{"formula": "Sn5ZnO6", "sg": "Pmm2", "case": "sheet, 2 layers", "xc": "PBE+D3(BJ)", "remark": "doubtful", "electron affinity [eV]": 2.96}
{"formula": "ordered In0.25Ga0.75Se", "sg": "Cm, monoclinic", "case": "two-dimensional (2D) nanosheet, 1 ML", "xc": "LDA", "remark": "doubtful", "ionization potential [eV]": 5.77}
{"formula": "IrNiSi2", "sg": "Pmm2, orthorhombic", "xc": "MACE-MPA-0 (machine-learned potential)", "energy of formation [eV per atom]": -0.48}
{"formula": "(001) Ir2Co3 surface", "sg": "Immm, orthorhombic", "case": "t_film = 12.9 Å", "xc": "r²SCAN", "remark": "doubtful: it includes the strain energy of another functional's geometry", "surface energy [J/m²]": 2.71}